According to rev-vdW-DF2, the dissociation of adsorbed TiCl3 into adsorbed TiCl2 and Cl on Si/Ti-terminated C54 TiSi2(131) (a < b < c setting) has a r(Ti···Cl) of the scissile bond in the transition structure of 3.29 Å, an imaginary frequency of the transition state (magnitude, rigid slab) of 81 cm⁻¹, a net Bader charge of the adsorbate at the transition state of -0.60 e and a ΔE_ZPE‡ for the forward reaction of -0.02 eV.
According to rev-vdW-DF2, the elementary step Ti(N(CH3)2)2Cl2* + AlH3* → Ti(N(CH3)2)2Cl* + AlH3Cl* over the Al-terminated (110) surface of γ-TiAl (remark: further bonds break past the saddle) has a r(Ti···Cl) of the scissile bond in the transition structure of 3.45 Å, a forming Cl-Al bond distance at the TS of 2.40 Å, an imaginary frequency of the transition state (magnitude, rigid slab) of 57 cm⁻¹, a net Bader charge of the adsorbate at the transition state of -2.73 e and a ΔE_ZPE‡ for the forward reaction of 0.04 eV.
According to rev-vdW-DF2, Al(C2H5)2* + TiCl4* -> Al(C2H5)2Cl* + TiCl3* on Al-terminated Al3Ti (110) has a r(Ti···Cl) of the scissile bond in the transition structure of 3.50 Å, a forming Al-Cl bond distance at the TS of 2.58 Å, an imaginary frequency of the transition state (magnitude, rigid slab) of 61 cm⁻¹, a net Bader charge of the adsorbate at the transition state of -1.74 e and a ΔE_ZPE‡ for the forward reaction of -0.02 eV.